Computed values

Au2Ta (space group I4/mmm) | r²SCAN | net magnetic moment μ: 0.0 Bohr magnetons per atom
AuH2Mg2 (space group I4/mmm) | a learned potential, on a structure that the potential relaxed and DFT didn't | MLIP-relaxed volume (no DFT relaxation): 12.11 A^3/atom | MLFF formation energy E_form of the MLFF-optimised structure without DFT re-optimisation: -0.238 eV per atom | MLIP energy above competing phases (MLIP-relaxed structure, no DFT relaxation): 135 meV atom⁻¹
HfTc2Zr (space group Fm-3m) | r²SCAN | calculated bandgap: 0.0 eV
CdClF (space group P4/nmm) | HSE | calculated minimum direct energy gap: 4.22 eV | density ρ: 5.00 g/cm3 | energy relative to competing phases: 105 meV atom⁻¹